First-principles data

Formula  Theory  TS C···H distance (bond cleavage) [Å]  ν_imag of the transition state (magnitude, slab frozen) [1/cm]  net Bader charge of the adsorbate at the transition state [e]  ZPE(TS) − ZPE(reactant state) [eV]
the reaction CH3OH* → CH2OH* + H* on Ru(10-11)  rev-vdW-DF2  1.47  928  -0.11  -0.16